First-principles data

We ran DFT-r2SCAN on LiNiS2 in No. 12 (at 6 gigapascals) and found that its theoretical electronic band gap is 0.00 eV.